DFT results

formula  symmetry  system  functional  remark  result  lab value
Mg3Zn3TeS2Se3  P31m  -  DFT (PBE)  -  mean atomic volume 25 Å^3/atom  -
Ca<sub>2</sub>MoO<sub>6</sub>Ti  Fm-3m  -  DFT (r2SCAN)  -  D(E) averaged from about 0.2 eV below to about 0.2 eV above E<sub>F</sub> 0.331 states/eV per atom  -
CuTiS2  P-3m1  -  DFT (PBEsol)  doubtful: it includes the strain energy of another functional's geometry  formation energy per atom -1.0 eV per atom  -
V<sub>2</sub>CO  R-3m  -  DFT (r2SCAN)  -  D(E) averaged from about 0.2 eV below to about 0.2 eV above E<sub>F</sub> 0.475 states/eV per atom; average Fermi velocity 4.298 10⁵ m/s  -
ordered W<sub>0.25</sub>Mo<sub>0.75</sub>Te<sub>2</sub>  Imm2  ε<sub>biax</sub> = +2% in the (010) plane  rev-vdW-DF2  -  maximum first-shell bond length around molybdenum 2.748 Å; relative change in the (010) interplanar spacing -1.059 %  -
CdI2-type platinum(IV) selenide  -  -  PBE+D3(BJ)  doubtful  average Fermi velocity 4.747 10⁵ m/s  -
NiCoSi4  R-3m  at 16 GPa  SevenNet-l3i5 (machine-learned potential)  -  mean atomic volume 12 Å^3/atom  -
MgSnSTe  P4/mmm  at 2 GPa  DFT (PBE)  -  ΔV/V -3.673 %  -
In<sub>2</sub>Ga<sub>2</sub>S<sub>3</sub>Se  P3m1  ε<sub>biax</sub> = +0.5% in the (0001) plane  PET-MAD-S 1.6+D3(BJ) (machine-learned potential)  -  mean atomic volume 25 Å^3/atom  -
CsSr<sub>2</sub>AsCl<sub>2</sub>  P-6m2  -  hybrid DFT (HSE06)  -  calculated E<sub>g</sub> 1.1 eV  -
rutile vanadium(IV) oxide  -  -  PBEsol+U  doubtful: the run may have ended in a false, metastable or unconverged electronic or spin state  D(E) averaged from about 0.2 eV below to about 0.2 eV above E<sub>F</sub> 0.534 states/eV per atom; spin polarisation in the vicinity of the Fermi level 100 %; largest on-site spin moment 1.179 Bohr magnetons  -
ScVGa<sub>2</sub>  Pmmm  -  DFT (PBEsol)  -  D(E) averaged from about 0.2 eV below to about 0.2 eV above E<sub>F</sub> 0.740 states/eV per atom; average Fermi velocity 2.960 10⁵ m/s  -
InP (indium monophosphide)  P6<sub>3</sub>mc  using the InAs cell parameters  PET-OMat-S+D3(BJ) (machine-learned potential)  -  frequency of the lowest Γ-point optical mode (negative values denote imaginary frequencies) 56.90 1/cm  -
MoReS4  -  sheet  DFT (PBEsol)  -  electron work function 4.5 eV  -
CaC2-type barium dioxide  -  -  DFT (LDA)  -  ε<sub>∞</sub> (isotropic average) 3.679; n<sub>∞</sub> (orientational average) 1.918; birefringence (n<sub>e</sub> − n<sub>o</sub>) 0.079  refractive index = 1.775 (at 589 nm, middle principal value)
BiOBr (bismuthyl bromide)  Pnma  ε<sub>biax</sub> = +1.5% in the (001) plane  DFT (r2SCAN)  without LO-TO splitting  ω<sub>max</sub>(Γ) 504 1/cm  -
NiAl<sub>2</sub>  P2<sub>1</sub>/m  under +1.12% shear between [100] and [010]  DFT (PBEsol)  -  D(E) averaged from about 0.2 eV below to about 0.2 eV above E<sub>F</sub> 0.452 states/eV per atom; strain energy per atom 0.100 meV/atom; τ<sub>shear</sub> 0.226 GPa  -
ordered In<sub>0.25</sub>Al<sub>0.75</sub>N  P3m1  -  DFT (r2SCAN)  -  calculated minimum vertical band gap 1.858 eV  -
Zn<sub>2</sub>NCl  -  nanosheet  PW91  -  calculated E<sub>g</sub> 0.6 eV  -
Pb6SSe2Te3  C2/m  -  PET-OMAD-S (machine-learned potential)  -  formation energy per atom -0.4 eV per atom  -
Ti<sub>3</sub>VSi<sub>4</sub>  Pmmm  ε<sub>biax</sub> = +3% in the (010) plane  optB86b-vdW  doubtful: the average over energy may be far from the value at the Fermi level itself, and can even change the other way  D(E) averaged from about 0.2 eV below to about 0.2 eV above E<sub>F</sub> 0.726 states/eV per atom  -
GaAl<sub>2</sub>P<sub>3</sub>  I-4m2  -  GFN1-xTB (tight binding)  -  elastic tensor component C<sub>44</sub> 47.51 GPa; Poisson's ratio (Hill) 0.267; empirically estimated Vickers hardness 5.585 GPa; longitudinal wave speed c<sub>L</sub> in a polycrystal 6.496 km/s; transverse acoustic velocity v<sub>T</sub> in polycrystalline form 3.664 km/s; Debye temperature (elastic) 434.7 K  -
ordered Mg<sub>0.75</sub>Zn<sub>0.25</sub>O  Pm-3m  -  DFT (PBEsol)  -  electron band mass 0.28 m₀  -
Pb<sub>4</sub>C<sub>3</sub>Ge  P3m1  -  optB88-vdW  -  mean atomic volume 23 Å^3/atom  -
TiSnSi<sub>2</sub>O<sub>8</sub>  Pmmm  -  DFT (PBE)  -  frequency of the lowest Γ-point optical mode (negative values denote imaginary frequencies) -140.2 1/cm  -
SrCa<sub>3</sub>Zn<sub>2</sub>P<sub>4</sub>  Amm2  -  PBE+D3(BJ)  doubtful: the gap is so narrow that the bands may be inverted  electron band mass 0.51 m₀  -
TaNbAsP  Cm  uniaxially strained by +1.5% along [010], zero transverse strain  PET-OMAD-S (machine-learned potential)  -  strain energy per atom 3.359 meV/atom; applied uniaxial stress (σ > 0 for tension) 4.257 GPa  -
Na<sub>4</sub>SnO<sub>3</sub>  Cc  -  DFT (r2SCAN)  -  unit-cell parameter a 5.784 Å; unit-cell parameter b 16.58 Å; lattice constant c 5.851 Å; density 3.260 g/cm3; average distance from each atom to its closest neighbor 2.165 Å; ∠(a, c) of the conventional cell 110.1 °  -
InAlSn<sub>4</sub>As<sub>2</sub>  P-6m2  -  SevenNet-0 (machine-learned potential)  -  frequency of the lowest Γ-point optical mode (negative values denote imaginary frequencies) 29.63 1/cm  -
Sn<sub>2</sub>HfGeSi<sub>2</sub>N<sub>8</sub>  Pm  -  PET-OMAD-S (machine-learned potential)  -  mean atomic volume 14 Å^3/atom  -
ordered Si<sub>0.5</sub>Ge<sub>0.375</sub>Sn<sub>0.125</sub>  Cm  -  PBE0  -  calculated minimum vertical band gap 1.474 eV  -
CsInS<sub>2</sub>  I4/mcm  -  DFT (r2SCAN)  -  electron band mass 0.33 m₀  -